Simulation summary

| Crystal | Symmetry | System | Method | Result |
|---|---|---|---|---|
| NaBaBi | P-62m | (10-10) surface, 14.8 Å film | DFT (PBEsol) | ionization potential 2.7 eV |
| SnPtSe4 | P2/m | nanosheet, 1-layer slab | optB88-vdW | electron affinity 4.9 eV |